CsRbNiBi2 (space group Cmcm) by mBEEF (remark: doubtful: it includes the strain energy of another functional's geometry) -> mixing energy relative to Cs2NiBi2 and Rb2NiBi2 in the Cmcm structure -12.14 meV per atom